In₂O₃ glass, reaction In-O + NH3 → In-NH2 + H-O of one molecule with one In-O bond, at one 2.16 Å bond picked as typical, with the attacked In bonded to 6 O, and the leaving O to 4 In at angles of 100°, 110° and 127° to the bond, with the molecule beside it, before it reacts; r²SCAN+rVV10 (remark: a learned potential made the glass; other bonds change too); Bader charge on In at the site of attack: 1.92 e; AIM charge on the departing oxygen atom: -1.27 e; QTAIM charge of the molecule's N atom: -1.36 e; Bader charge of the transferred hydrogen: 0.44 e